Calculated properties

[r²SCAN+rVV10] In adatom on a free-standing 1T-HfS2 monolayer with a nearest-neighbour S divacancy across the layer, one vacancy in the top and one in the bottom face, relaxed adsorption geometry: shortest In-S distance = 3.05 Å